First-principles data

Calculations on interstitial oxygen near the interface between amorphous HfO2 and monolayer MoS2 (0.1 Å into the monolayer MoS2 from interface 1, bonded to 1 S at charge 0, bonded to 1 H + 1 Hf at charge -2) with HISS (remark: one site in one model; the defect moves or rebonds away from this site; the same calculation in HSE06 missed its lab check) yield a thermodynamic charge transition level ε(0/-2) relative to the valence band maximum of monolayer MoS2 of 1.66 eV. Calculations on the transition state of the gas-phase ligand exchange Rh(EtCp)(chd) + Al(CH3)3 → Rh(CH3)(chd) + Al(EtCp)(CH3)2 (singlet path, step 1 of 2; chd: 1,3-cyclohexadiene) with ωB97X-D3(BJ) yield a distance between the Al and C atoms that become bonded in the reaction of 2.42 angstrom and an Al-C MBO (bond formed on reaction) of 0.36.